CaB2C4 in Ama2 | DFT-r2SCAN | ρ_calc: 2.30 g/cm3 | cohesive energy per atom: 6.74 eV/atom